Computed values

When stage-1 rubidium graphite (uniaxially strained by -1.5% along [010]) is calculated with GGA-PBE, the cell volume per atom is 13.6 Å³ per atom.
We ran PET-OMAD-S+D3(BJ) (machine-learned potential) on ordered Sc0.5In0.5N in P3m1, #156 and found that its cell volume per atom is 14.5 Å³ per atom.
When Rb2NaSbI6 in P4/mmm is calculated with WC, the enthalpy of formation is -1.31 eV per atom.
We ran GGA-PBE on NdNi5Sn in P6_3/mmc, #194 and found that its enthalpy of formation is -0.33 eV per atom.
When MgZn5S6 in Pmm2, #25 is calculated with GGA-PBEsol, the bulk modulus K is 75 GPa.
When Ti2W2IrCu3 in I4mm, #107 is calculated with MACE-MPA-0 (machine-learned potential), the cell volume per atom is 14.4 Å³ per atom.
When ordered SnS1.25Se0.75 in P3m1, #156 is calculated with PET-OMat-S+D3(BJ) (machine-learned potential), the enthalpy of formation is -0.47 eV per atom.
We ran LDA on β-quartz germanium dioxide and found that its calculated energy gap is 3.30 eV. When GeO2 (rutile, P42/mnm) is measured, the band gap is 4.68 eV.
We ran PET-MAD-S 1.6 (machine-learned potential) on GaIn2N3 in Cmcm, #63 and found that its cell volume per atom is 13.5 Å³ per atom.
We ran optB88-vdW on Ti2Pt2GeSi in R3m (+1.6% biaxial strain in the (0001) plane) (remark: doubtful: it includes the strain energy of another functional's geometry) and found that its E_strained − E_unstrained is 7.075 meV per atom.
We ran r²SCAN on Pb2SnTaO6 in P4/mmm, #123 (remark: doubtful: it includes the strain energy of another functional's geometry) and found that its enthalpy of formation is -1.92 eV per atom.
We ran GGA-PBEsol on CsMnF3 (cesium manganese fluoride) in Pm-3m, #221 (using the RbMnF3 cell parameters) and found that its average nearest-neighbor distance is 2.278 Å and its mean distance d_avg of the 12 nearest atoms from the Cs site is 2.975 Å.